orthorhombic PoO(TeO$_3$) [Ima2] by hybrid DFT (HSE06) → N$_v$*K* (electrons, HSE06) 2.4, effective mass m* of electrons along the axis of smallest mass from the HSE06 hybrid functional 0.36 m₀, HSE06 conduction-band effective mass in the heavy-mass direction 2.08 m₀, smallest HSE06-calculated vertical energy difference between the electron band and the next band near the CB edge 0.17 eV, assured electron Fermi-surface complexity factor N$_v$*K* at the HSE06 level 2.4, assured HSE06 electron DOS effective mass 1.17 m₀
monoclinic CaScAl$_3$O$_7$ [P2$_1$] by hybrid DFT (HSE06) → N$_v$*K* (electrons, HSE06) 1, effective mass m* of electrons along the axis of smallest mass from the HSE06 hybrid functional 0.48 m₀, HSE06 conduction-band effective mass in the heavy-mass direction 0.57 m₀, smallest HSE06-calculated vertical energy difference between the electron band and the next band near the CB edge 0.68 eV, assured electron Fermi-surface complexity factor N$_v$*K* at the HSE06 level 1, assured HSE06 electron DOS effective mass 0.50 m₀
Mg3Be8Al6Ge2N16 [P-3m1] by hybrid DFT (HSE06) → N$_v$*K* (electrons, HSE06) 1.2, effective mass m* of electrons along the axis of smallest mass from the HSE06 hybrid functional 0.30 m₀, HSE06 conduction-band effective mass in the heavy-mass direction 0.93 m₀, smallest HSE06-calculated vertical energy difference between the electron band and the next band near the CB edge 0.56 eV, assured electron Fermi-surface complexity factor N$_v$*K* at the HSE06 level 1.2, assured HSE06 electron DOS effective mass 0.43 m₀
wolframite InTaO$_4$ by hybrid DFT (HSE06) → N$_v$*K* (electrons, HSE06) 2.2, effective mass m* of electrons along the axis of smallest mass from the HSE06 hybrid functional 0.70 m₀, HSE06 conduction-band effective mass in the heavy-mass direction 2.17 m₀, smallest HSE06-calculated vertical energy difference between the electron band and the next band near the CB edge 0.13 eV, assured electron Fermi-surface complexity factor N$_v$*K* at the HSE06 level 2.2, assured HSE06 electron DOS effective mass 1.82 m₀